When cleavage along a (0001) plane doped with As at Co sites in hexagonal Co (space group P6₃/mmc, #194) (4.78 As atoms/nm² (1 per 4 primitive surface cells), charge-neutral supercell, cleaved between atomic layers 1.98 Å apart) is calculated with PBEsol, the max. atomic magnetic moment (rigid opening displacement δ = 2.2 Å) is 1.76 Bohr magnetons and the largest site magnetic moment with the two halves moved rigidly far apart is 1.76 Bohr magnetons.

When an isolated 1.76 nm thick (111) slab of cubic Rh (space group Fm3̄m, #225) (8-atomic-layer slab, ordered O adsorption on the top side at a coverage of 8 × 10¹⁴ atoms/cm²) is calculated with RPBE on rescaled r2SCAN geometries (remark: functionals differ widely on its moments), the highest atom-resolved magnetic moment is 0.00 Bohr magnetons.

When an isolated 0.21 nm thick (110) slab of cubic RuAl (space group Pm3̄m, #221) (1 monolayer) is calculated with r2SCAN (remark: magnetic here, unlike the bulk, perhaps spuriously), the highest atom-resolved magnetic moment is 1.55 Bohr magnetons, the lowest site magnetic moment (largest moment taken as positive) is -0.05 Bohr magnetons and the net magnetic moment per 2-atom cell (sum of atomic moments) is 1.50 Bohr magnetons.

When an isolated 0.68 nm thick (110) slab of cubic Ir (space group Fm3̄m, #225) (number of atomic layers N = 5) is calculated with r2SCAN (remark: magnetic here, unlike the bulk, perhaps spuriously; functionals differ widely on its moments), the highest atom-resolved magnetic moment is 0.34 Bohr magnetons, the lowest site magnetic moment (largest moment taken as positive) is 0.02 Bohr magnetons and the net magnetic moment per 5-atom cell (sum of atomic moments) is 1.14 Bohr magnetons.

When an isolated 1.41 nm thick (101̄0) slab of hexagonal Ru (space group P6₃/mmc, #194) (12 atomic layers thick, outermost Ru layer on each side 0.78 Å from the subsurface layer before relaxation) is calculated with RPBE on rescaled r2SCAN geometries (remark: functionals differ widely on its moments), the highest atom-resolved magnetic moment is 0.30 Bohr magnetons, the lowest site magnetic moment (largest moment taken as positive) is 0.00 Bohr magnetons and the net magnetic moment per 12-atom cell (sum of atomic moments) is 0.88 Bohr magnetons.

When a free-standing [111] NW (diameter 1.73 nm) of cubic Ta (space group Im3̄m, #229) (37 atoms per period) is calculated with PBEsol on rescaled r2SCAN geometries (remark: functionals differ widely on its moments; its moments gain little, and may vanish with more k-points), the highest atom-resolved magnetic moment is 0.00 Bohr magnetons.

We ran RPBE on rescaled r2SCAN geometries on an isolated 0.66 nm thick (100) slab of cubic CoSi (space group P2₁3, #198) (film of 12 atomic layers, two mixed Co/Si surfaces cut 0.87 Å above the underlying Co/Si layer, top surface covered with an ordered hydrogen adlayer of 5.2 atoms nm⁻²) and found that its highest atom-resolved magnetic moment is 0.82 Bohr magnetons, its lowest site magnetic moment (largest moment taken as positive) is -0.01 Bohr magnetons and its net magnetic moment per 13-atom cell (sum of atomic moments) is 2.17 Bohr magnetons.